DFT results

Calculations on the gas-phase dissociative ionization e⁻ + GaCl2(OSiH3) → GaCl(OSiH3) + Cl⁺ + 2 e⁻ with CCSD(T)//ωB97X-D3(BJ) (remark: not checked against measurements) yield an E<sub>th</sub> (thermochemical, 0 K) of 17.12 eV.
Calculations on SiH<sub>3</sub>OC(CH<sub>3</sub>)(CHC(CH<sub>3</sub>)(O))(a) → SiH<sub>2</sub>OC(CH<sub>3</sub>)(CHC(CH<sub>3</sub>)(O))(a) + H(a) on CoSi<sub>2</sub> (110) with Co/Si termination with harmonic transition-state theory on optB88-vdW//rev-vdW-DF2 (remark: the same calculation in rev-vdW-DF2 missed its lab check on barriers; a lower, chelated state may have been missed; it probably has a faster way to split) yield a log10(k<sub>f</sub>/s⁻¹) at 200 °C of 9.1, a log10(k<sub>f</sub>/s⁻¹) at 300 °C of 9.7 and a log10(k<sub>f</sub>/s⁻¹) at 400 °C of 10.1.
With RPBE, we obtain for a Mo adatom on Pt(100) (remark: the same calculation in r2SCAN+rVV10 missed its lab check on barriers; the adatom is metastable, as it's lower once it enters or rearranges the surface) a hopping barrier along the easiest diffusion direction of 1.686 eV and an activation energy for adatom exchange with a surface atom of 0.003 eV.
Calculations on the gas-phase dissociative ionization e⁻ + Ni(NMe2) → Ni⁺ + NMe2 + 2 e⁻ with CCSD(T)//ωB97X-D3(BJ) (remark: not checked against measurements; spin-contaminated) yield an E<sub>th</sub> (thermochemical, 0 K) of 10.03 eV.
Calculations on an O atom (bonded to 3 Ga; 3.67 Å from the defect) at an O vacancy holding one H (charge +1; as H on metal; the missing O was bonded to 3 Ga; nearest metals Ga at 1.9 Å, Ga at 2.2 Å, Ga at 2.3 Å, Ga at 3.3 Å and Ga at 3.7 Å) in Ga<sub>2</sub>O<sub>3</sub> in the amorphous state with r²SCAN (remark: not checked against measurements; a learned potential made the glass; without the cell's charged background, about 0.2 eV higher per unit of positive charge; with the core hole its sign may differ) yield an initial-state contribution to the O 1s binding energy shift from the average over O atoms in the defect-free film of 0.36 eV and an initial-state oxygen 1s core-electron binding energy minus that of the same atom without the defect of -0.24 eV.
Calculations on rutile TiO2 with 4 interstitial H and 1 Ti vacancy in 8 formula units (lowest arrangement found, stress-free, space group P1, the ideal rutile cell's axes a ≤ b, single domain at 0 K and fixed strain) with GGA-PBEsol (remark: the same calculation in r2SCAN+rVV10 missed its lab check; the cell is polar, so this may be a frozen ferroelectric's response; undoped rutile TiO2 comes out much too soft) yield an isotropic average of the static dielectric tensor of 75.0, an ε<sub>a</sub>(0) of 67.7, a static dielectric tensor component ε<sub>bb</sub> of 83.3 and a c-axis static dielectric constant of 73.9.
Calculations on an O vacancy near the interface of amorphous HfO2 on amorphous SiO2 (2.7 Å into the amorphous HfO2 from interface 1, total charge +2, reaction: H in the O vacancy + H on a nearby anion → the vacancy + H2) with r²SCAN + harmonic transition-state theory (remark: one path at one site in one model; only H's modes are counted; no tunnelling; not checked against measurements) yield a hydrogen/deuterium rate ratio of the forward reaction at 125 °C of 3.3, a hydrogen/deuterium rate ratio of the forward reaction at 400 °C of 2.1, a deuterium kinetic isotope effect (k<sub>H</sub>/k<sub>D</sub>) for the backward reaction at 125 °C of 2.8 and a deuterium kinetic isotope effect (k<sub>H</sub>/k<sub>D</sub>) for the backward reaction at 400 °C of 2.2.
Calculations on the gas-phase electron-impact dissociative ionization SnH<sub>2</sub>Br<sub>2</sub> + e⁻ → Br⁺ + SnH<sub>2</sub>Br + 2e⁻ with PBE0-D3(BJ)//ωB97X-D3(BJ) (remark: not checked against measurements) yield an E<sub>th</sub> (thermochemical, 0 K) of 15.05 eV.